## orthorhombic Sr₂CaF₆ (strontium calcium fluoride) [Immm]
r2SCAN+D3(BJ)-ATM results
electron effective mass m*: 0.54 m₀

## orthorhombic TiMo₂Al intermetallic [Ama2]
EAM (force field) results
bulk modulus: 167 GPa

## orthorhombic Nb₅Cr intermetallic [Cmmm]
MS-PBEl results
computed electronic band gap: 0.0 eV

## trigonal VMoSe₃Te [P3m1], in the TaMoSe₃Te lattice
PBEsol+SOC results
net magnetic moment μ: 0.1 Bohr magnetons per atom

## monoclinic CoC₂N₂SeS [Cm]
N12-SX results
remark: doubtful: the run may have ended in a false, metastable or unconverged electronic or spin state
net magnetic moment μ: 0.1 Bohr magnetons per atom

## cubic sodium sulfide
DD-RSH-CAM results
computed electronic band gap: 4.6 eV

## rhombohedral Y₂SSe₂ [R3̄m]
HSE06+D3 results
computed direct band gap: 3.018 eV

## tetragonal Hf₂Sn intermetallic [I4/mcm]
r²SCAN results
heat of formation: -0.3 eV/atom

## hexagonal PtCu₂Sn₂ intermetallic [P6̄m2]
r²SCAN results
average volume per atom: 18 Å³/atom

## Sr2Si2AsP3 [C2]
GGA-PBEsol results
average volume per atom: 23 Å³/atom

## TaVNi2Al2 [P-4m2]
MACE-MPA-0 (machine-learned potential) results
heat of formation: -0.2 eV/atom

## KNa2PO3S [Cm]
GGA-PBEsol results
electron effective mass m*: 0.42 m₀